First-principles data

Calculations on RaGa2As2O7 (R32) with r²SCAN yield a mean Bader basin volume (Ra) of 30.1 Å³, a mean Bader basin volume (Ga) of 9.1 Å³, a mean Bader basin volume (As) of 21.2 Å³ and a mean Bader basin volume (O) of 17.2 Å³. Calculations on Sc2S (P63/mmc) with r²SCAN yield a mean Bader basin volume (Sc) of 19.0 Å³ and a mean Bader basin volume (S) of 24.2 Å³. With r²SCAN, we obtain for Hf$_{5}$PdZn$_{4}$ (P4/mmm, no. 123) a mean Bader basin volume (Hf) of 16.2 Å³, a mean Bader basin volume (Pd) of 21.9 Å³ and a mean Bader basin volume (Zn) of 18.7 Å³. With r²SCAN, we obtain for KCe(NH2)4 (C2/c) a mean Bader basin volume (K) of 21.4 Å³, a mean Bader basin volume (Ce) of 19.7 Å³, a mean Bader basin volume (N) of 20.2 Å³ and a mean Bader basin volume (H) of 5.5 Å³. Calculations on AmPt$_{6}$B$_{2}$ (P6/mmm, no. 191) with r²SCAN yield a mean Bader basin volume (Am) of 19.9 Å³, a mean Bader basin volume (Pt) of 19.7 Å³ and a mean Bader basin volume (B) of 5.8 Å³. With r²SCAN, we obtain for BaMgHF3 (Cmcm) a mean Bader basin volume (Ba) of 23.6 Å³, a mean Bader basin volume (Mg) of 4.9 Å³, a mean Bader basin volume (H) of 12.4 Å³ and a mean Bader basin volume (F) of 14.6 Å³. Calculations on Mg$_{2}$RhSn (P6$_{3}$/mmc, no. 194) with r²SCAN yield a mean Bader basin volume (Mg) of 6.9 Å³, a mean Bader basin volume (Rh) of 35.0 Å³ and a mean Bader basin volume (Sn) of 28.0 Å³. Calculations on Hf$_{5}$In$_{2}$Al (I4/mmm, no. 139) with r²SCAN yield a mean Bader basin volume (Hf) of 19.5 Å³, a mean Bader basin volume (In) of 24.6 Å³ and a mean Bader basin volume (Al) of 20.4 Å³. With r²SCAN, we obtain for Sc$_{2}$NiPt$_{2}$Zn (Ibam, no. 72) a mean Bader basin volume (Sc) of 10.7 Å³, a mean Bader basin volume (Ni) of 13.3 Å³, a mean Bader basin volume (Pt) of 26.2 Å³ and a mean Bader basin volume (Zn) of 12.9 Å³. With r²SCAN+rVV10, we obtain for C$_{15}$H$_{21}$N$_{2}$P (P$\bar{1}$, no. 2) a mean Bader basin volume (C) of 11.6 Å³, a mean Bader basin volume (H) of 6.4 Å³, a mean Bader basin volume (P) of 5.2 Å³ and a mean Bader basin volume (N) of 16.1 Å³. Calculations on Ru2CrSn (Fm-3m) with r²SCAN yield a mean Bader basin volume (Ru) of 17.2 Å³, a mean Bader basin volume (Cr) of 10.1 Å³ and a mean Bader basin volume (Sn) of 14.7 Å³. With r²SCAN, we obtain for Ba$_{5}$Sr$_{2}$In$_{5}$ (R$\bar{3}$m, no. 166) a mean Bader basin volume (Ba) of 34.1 Å³, a mean Bader basin volume (Sr) of 24.7 Å³ and a mean Bader basin volume (In) of 53.9 Å³. Calculations on Sr2Ir3PdSi4 (P-4m2) with r²SCAN yield a mean Bader basin volume (Sr) of 16.3 Å³, a mean Bader basin volume (Ir) of 24.9 Å³, a mean Bader basin volume (Pd) of 19.1 Å³ and a mean Bader basin volume (Si) of 12.9 Å³. Calculations on Sm$_{5}$Ga$_{3}$ (P4/ncc, no. 130) with r²SCAN yield a mean Bader basin volume (Sm) of 24.3 Å³ and a mean Bader basin volume (Ga) of 32.0 Å³. Calculations on CsNdO2 (P63/mmc) with r²SCAN yield a mean Bader basin volume (Cs) of 30.4 Å³, a mean Bader basin volume (Nd) of 17.5 Å³ and a mean Bader basin volume (O) of 16.6 Å³. Calculations on Ba2HgBi2 (Cmc21) with r²SCAN+rVV10 yield a mean Bader basin volume (Ba) of 31.2 Å³, a mean Bader basin volume (Hg) of 32.1 Å³ and a mean Bader basin volume (Bi) of 50.4 Å³. With r²SCAN, we obtain for Y$_{6}$NiSe$_{3}$S$_{2}$ (C2/m, no. 12) a mean Bader basin volume (Y) of 15.9 Å³, a mean Bader basin volume (Ni) of 30.1 Å³, a mean Bader basin volume (Se) of 31.7 Å³ and a mean Bader basin volume (S) of 27.8 Å³. With r²SCAN, we obtain for La$_{2}$Co$_{3}$Sn$_{5}$ (Ibam, no. 72) a mean Bader basin volume (La) of 23.0 Å³, a mean Bader basin volume (Co) of 16.8 Å³ and a mean Bader basin volume (Sn) of 24.7 Å³. With r²SCAN, we obtain for Cs$_{2}$Co$_{3}$S$_{4}$ (P6$_{3}$/mmc, no. 194) a mean Bader basin volume (Cs) of 37.8 Å³, a mean Bader basin volume (Co) of 13.7 Å³ and a mean Bader basin volume (S) of 26.2 Å³. With r²SCAN, we obtain for InV$_{3}$O$_{9}$ (C2/c, no. 15) a mean Bader basin volume (In) of 11.5 Å³, a mean Bader basin volume (V) of 7.8 Å³ and a mean Bader basin volume (O) of 18.4 Å³. Calculations on K3TlU2Se6 (C2/m) with r²SCAN+rVV10 yield a mean Bader basin volume (K) of 22.0 Å³, a mean Bader basin volume (Tl) of 31.2 Å³, a mean Bader basin volume (U) of 21.6 Å³ and a mean Bader basin volume (Se) of 38.2 Å³. With r²SCAN, we obtain for Ba$_{2}$PbB$_{6}$O$_{12}$ (R$\bar{3}$c, no. 167) a mean Bader basin volume (Ba) of 25.3 Å³, a mean Bader basin volume (Pb) of 22.0 Å³, a mean Bader basin volume (B) of 1.6 Å³ and a mean Bader basin volume (O) of 16.6 Å³. Calculations on LaTe$_{2}$S (Cmcm, no. 63) with r²SCAN+rVV10 yield a mean Bader basin volume (La) of 21.5 Å³, a mean Bader basin volume (Te) of 32.1 Å³ and a mean Bader basin volume (S) of 29.0 Å³. Calculations on Ag$_{5}$Ga$_{2}$Al$_{4}$ (C2/m, no. 12) with r²SCAN yield a mean Bader basin volume (Ag) of 20.5 Å³, a mean Bader basin volume (Ga) of 21.8 Å³ and a mean Bader basin volume (Al) of 13.2 Å³. With r²SCAN+rVV10, we obtain for C$_{24}$H$_{34}$Cl$_{2}$N$_{4}$NiO$_{4}$P$_{2}$S$_{4}$ (P$\bar{1}$, no. 2) a mean Bader basin volume (N) of 13.8 Å³, a mean Bader basin volume (H) of 6.6 Å³, a mean Bader basin volume (Ni) of 13.1 Å³, a mean Bader basin volume (C) of 9.7 Å³, a mean Bader basin volume (P) of 4.7 Å³ and a mean Bader basin volume (O) of 14.0 Å³. With r²SCAN+U, we obtain for Ba$_{2}$MnTiO$_{6}$ (R$\bar{3}$m, no. 166) a mean Bader basin volume (Ba) of 21.3 Å³, a mean Bader basin volume (Mn) of 6.7 Å³, a mean Bader basin volume (Ti) of 6.8 Å³ and a mean Bader basin volume (O) of 12.4 Å³. With r²SCAN+rVV10, we obtain for NpI2Cl5 (P-1) a mean Bader basin volume (Np) of 18.4 Å³, a mean Bader basin volume (I) of 39.8 Å³ and a mean Bader basin volume (Cl) of 32.2 Å³. Calculations on Ca$_{2}$LaRhO$_{6}$ (P2$_{1}$/c, no. 14) with r²SCAN yield a mean Bader basin volume (Ca) of 12.1 Å³, a mean Bader basin volume (La) of 18.2 Å³, a mean Bader basin volume (Rh) of 10.2 Å³ and a mean Bader basin volume (O) of 13.9 Å³. With r²SCAN, we obtain for Hf$_{2}$TiNi$_{2}$Pd$_{2}$As$_{4}$ (Pm, no. 6) a mean Bader basin volume (Hf) of 13.4 Å³, a mean Bader basin volume (Ti) of 10.5 Å³, a mean Bader basin volume (Ni) of 12.9 Å³, a mean Bader basin volume (Pd) of 17.5 Å³ and a mean Bader basin volume (As) of 20.3 Å³. Calculations on La$_{5}$Ru$_{2}$Ir (I4/mcm, no. 140) with r²SCAN yield a mean Bader basin volume (La) of 24.4 Å³, a mean Bader basin volume (Ru) of 25.3 Å³ and a mean Bader basin volume (Ir) of 35.2 Å³. Calculations on Sr$_{2}$AuUS$_{5}$ (Cmc2$_{1}$, no. 36) with r²SCAN yield a mean Bader basin volume (Sr) of 19.0 Å³, a mean Bader basin volume (Au) of 23.4 Å³, a mean Bader basin volume (U) of 18.6 Å³ and a mean Bader basin volume (S) of 27.6 Å³. Calculations on HfVRh4Zn2 (P4/mmm) with r²SCAN yield a mean Bader basin volume (Hf) of 12.0 Å³, a mean Bader basin volume (V) of 9.4 Å³, a mean Bader basin volume (Rh) of 17.5 Å³ and a mean Bader basin volume (Zn) of 11.3 Å³.